Simulation summary

Q: What does DFT-r2SCAN give for an In atom (with a share of the trapped electrons; neighbours O at 2.10, 2.11, 2.23 and 2.36 Å; nearest metal In at 2.70 Å; 1.76 Å from the defect) at an O vacancy (charge 0; the missing O was bonded to 2 In and 1 Zn; nearest metals In at 1.8 Å, In at 1.8 Å, Zn at 2.9 Å, Zn at 3.4 Å and Ga at 3.6 Å) in InGaZnO4 with an amorphous structure (remark: not checked against measurements; a learned potential made the glass; with the core hole its sign may differ)?
A: The In 1s XPS binding energy shift (initial-state approximation) referenced to the mean of all In sites in the defect-free film is -0.11 eV and the initial-state In 1s core-level shift (CLS) from the same atom's binding energy in the pristine structure is 0.32 eV.